crystal, case, method, remark, enthalpy change of the reaction at 298 K [eV]
reaction 3 Al(CH3CH(CH2)CH3)3(g) + Sc(N(CH3)2)3(g) → Al3Sc(s) + 9/2 CH3CH(CH3)CH3(g) + 9/2 CH3C(CH2)CH3(g) + 3 CH3NCH2(g) + 3/2 H2(g), -, CCSD(T) with measured sublimation enthalpies and rev-vdW-DF2's formation energy of the solid, -, 2.38
reaction WCl5(g) + 5/2 CH3CH2OH(g) → W(s) + 5/2 CH3CHO(g) + 5 HCl(g), -, ωB97M-V with measured sublimation enthalpies, this method missed its lab check, 1.61
the reaction Ni(iPr-amd)2(g) + 6 SiH2I2(g) → NiSi2(s) + 2 CH3CH(CH3)NC(CH3)NC(CH3)CH3(g) + 4 SiHI3(g) + 5 H2(g), "iPr-amd: N,N'-diisopropylacetamidinate", ωB97M-V with measured sublimation enthalpies and rev-vdW-DF2's formation energy of the solid, this method missed its lab check, -0.71
reaction Ru(PhEt)(chd)(g) + 28 H2O(g) → Ru(s) + 14 CO2(g) + 37 H2(g), "PhEt: ethylbenzene, chd: 1,3-cyclohexadiene", ωB97M(2) with measured sublimation enthalpies, the same calculation in ωB97M-V missed its lab check, 11.32
the reaction CoCp(CO)2(g) + 2 Si2Cl6(g) + 5/2 H2(g) → CoSi(s) + 3 SiCl4(g) + CH3CH2CH3(g) + C2H2(g) + 2 CO(g), -, ωB97M(2) with measured sublimation enthalpies and rev-vdW-DF2's formation energy of the solid, the same calculation in ωB97M-V missed its lab check, 1.14
reaction Co(acac)2(g) + Si2H6(g) → Co(s) + 2 SiH3OC(CH3)(CHC(CH3)(O))(g), acac: acetylacetonate, ωB97M(2) with measured sublimation enthalpies, the same calculation in ωB97M-V missed its lab check, -0.79
reaction Ir(hfac)(CO)2(g) + 10 O3(g) + 5/2 H2(g) → Ir(s) + 7 CO2(g) + 10 O2(g) + 6 HF(g), hfac: hexafluoroacetylacetonate, CCSD(T) with measured sublimation enthalpies, -, -41.31
reaction Cu(P(CH3)3)Cp(g) + 1/3 NH3(g) → Cu(s) + CpH(g) + P(CH3)3(g) + 1/6 N2(g), -, CCSD(T) with measured sublimation enthalpies, -, 0.42
reaction Rh(MeCp)(chd)(g) + 63/2 H2O2(g) → Rh(s) + 12 CO2(g) + 39 H2O(g), "chd: 1,3-cyclohexadiene", ωB97M(2) with measured sublimation enthalpies, the same calculation in ωB97M-V missed its lab check, -104.42
reaction Sc(N(CH3)2)3(g) + SiH3Cl(g) → ScSi(s) + 3 CH3NCH2(g) + 5/2 H2(g) + HCl(g), -, ωB97M-V with measured sublimation enthalpies and rev-vdW-DF2's formation energy of the solid, this method missed its lab check, 2.83
the reaction MoF5(g) + 13 SiHCl3(g) → MoSi2(s) + 27/4 SiCl4(g) + 4 SiCl3F(g) + 1/4 SiF4(g) + 13/2 H2(g), -, CCSD(T) with measured sublimation enthalpies and rev-vdW-DF2's formation energy of the solid, -, -9.31
"Pt(CH3)2(CO)2/N2O process for Pt, Pt(CH3)2(CO)2(g) + 2 N2O(g) → Pt(s) + 4 CO(g) + 3 H2(g) + 2 N2(g)", -, ωB97M-V with measured sublimation enthalpies, this method missed its lab check, -4.20
reaction 2 RuCl4(g) + 11 AlH(CH3)2(g) → Ru2Al3(s) + 8 AlH(CH3)Cl(g) + 3/2 H2(g) + 14 CH3(g), -, ωB97M(2) with measured sublimation enthalpies and rev-vdW-DF2's formation energy of the solid, the same calculation in ωB97M-V missed its lab check, 5.45
reaction Co(acac)2(g) + 2/3 Si3H8(g) → CoSi2(s) + 6/5 CH2CCCCH2(g) + 4 CO(g) + 109/15 H2(g), acac: acetylacetonate, ωB97M(2) with measured sublimation enthalpies and rev-vdW-DF2's formation energy of the solid, the same calculation in ωB97M-V missed its lab check, 7.24
the reaction Ru(Me-amd)2(CO)2(g) + Al(C2H5)3(g) → RuAl(s) + 5 C2H4(g) + 4 HCN(g) + 2 CO(g) + 9/2 H2(g), "Me-amd: N,N'-dimethylacetamidinate", ωB97M-V with measured sublimation enthalpies and rev-vdW-DF2's formation energy of the solid, this method missed its lab check, 8.34
the reaction Ni(acac)2(g) + CH3CH(CH3)OH(g) → Ni(s) + 2 Hacac(g) + CH3C(CH3)O(g), "Hacac: acetylacetone (enol), acac: acetylacetonate", ωB97M(2) with measured sublimation enthalpies, the same calculation in ωB97M-V missed its lab check, 0.70
reaction Cu(hfac)2(g) + [Al(N(CH3)2)3]2(g) + 13/2 H2(g) → CuAl(s) + Al(N(CH3)2)2(hfac)(g) + 4 CH3NCH2(g) + CH3CCH(g) + C2H4(g) + 2 H2O(g) + 6 HF(g), hfac: hexafluoroacetylacetonate, ωB97M-V with measured sublimation enthalpies and rev-vdW-DF2's formation energy of the solid, this method missed its lab check, 2.15
reaction Ti(CH3)Cl3(g) + 7 SiH3Cl(g) → TiSi2(s) + 5 SiCl2(g) + 10 H2(g) + CH4(g), -, ωB97M-V with measured sublimation enthalpies and rev-vdW-DF2's formation energy of the solid, this method missed its lab check, 4.71
reaction 5 MoH2Cp2(g) + 9 SiH2Cl2(g) → Mo5Si3(s) + 10 CpH(g) + 6 SiHCl3(g) + 6 H2(g), -, ωB97M-V with measured sublimation enthalpies and rev-vdW-DF2's formation energy of the solid, this method missed its lab check, -5.69
reaction 5 TiCpCl3(g) + 7 SiH3CH3(g) → Ti5Si3(s) + 5 CpH(g) + 7/2 C2H4(g) + 4 SiH3Cl(g) + 11 HCl(g), -, CCSD(T) with measured sublimation enthalpies and rev-vdW-DF2's formation energy of the solid, -, 18.92
reaction Cu(hfac)(vtms)(g) + 3/2 [AlCl3]2(g) + 7/2 H2(g) → CuAl2(s) + Al(hfac)Cl2(g) + vtms(g) + 7 HCl(g), "hfac: hexafluoroacetylacetonate, vtms: vinyltrimethylsilane, SiC5H12", CCSD(T) with measured sublimation enthalpies and rev-vdW-DF2's formation energy of the solid, -, 7.07
reaction Ti(N(CH3)2)3Cp(g) + SiH3CH3(g) → TiSi(s) + 3 CH3NCH2(g) + 5/2 C2H4(g) + CH4(g), -, ωB97M-V with measured sublimation enthalpies and rev-vdW-DF2's formation energy of the solid, this method missed its lab check, 2.86
"conversion of one Mo(C6H6)2(g) with 18 N2H4(g) to Mo(s), releasing 12 HCN(g) and 24 NH3(g)", -, ωB97M(2) with measured sublimation enthalpies, the same calculation in ωB97M-V missed its lab check, -15.62